With SCAN+rVV10, we obtain for ZnTl$_2$GeS$_4$ [I-42m] a formation energy of -0.59 eV per atom.

With SevenNet-0 (machine-learned potential), we obtain for ScInAl2N4 [P-4m2] a mean atomic volume of 12.9 Å³ per atom.

Calculations on CrNb$_3$C$_4$ [Pm-3m] with DFT (PBEsol) yield a net magnetization of 0.26 μB per atom.

Calculations on HgCd$_2$MgS$_2$Se$_2$ [Pm] with DFT (r2SCAN) yield a mean atomic volume of 26.5 Å³ per atom.

Calculations on Sb$_3$AlNAs$_3$ [Cm] (-1.5% (001) biaxial strain) with DFT (PBEsol) yield a mean atomic volume of 23.5 Å³ per atom.

Calculations on GaIn$_2$Sc$_3$N$_6$ [P3m1] with HISS yield a calculated minimum direct band gap of 3.021 eV and a reciprocal of the direction-averaged inverse hole effective mass of 0.690 mₑ.

With r2SCAN+D4, we obtain for CdMgSeS [Pmm2] (-1.5% (001) biaxial strain) a strain-induced change in total energy of 4.279 meV atom⁻¹ and an average of the two in-plane principal stresses (tension taken as positive) of -2.300 GPa.

With PET-OMat-S (machine-learned potential), we obtain for ordered Sn$_{0.125}$Ge$_{0.625}$Si$_{0.25}$ [P3m1] a mean atomic volume of 24.3 Å³ per atom.

With DFT (LDA), we obtain for TlSrNaCl$_6$ [P312] (remark: doubtful: it includes the strain energy of another functional's geometry) a formation energy of -1.68 eV per atom.

Calculations on Ti3InB [Pm-3m] with DFT (LDA) yield an average DOS within approximately ±0.2 eV of the Fermi level of 0.712 states/eV per atom.

Calculations on IrCoTa$_{10}$ [C2/m] with DFT (PBEsol) (remark: doubtful: it relaxed to a cell whose proportions differ from the given one's by over 8%) yield a net magnetization of 0.05 μB per atom.

With DFT (PBEsol), we obtain for HgCd$_2$S$_2$Te [P3m1] an arithmetic mean of the Voigt and Reuss shear moduli of 14.64 GPa, an E$_{VRH}$ of 40.13 GPa, a C11 of 75.96 GPa, a C12 of 41.46 GPa, a C13 of 36.65 GPa and a C33 of 84.80 GPa.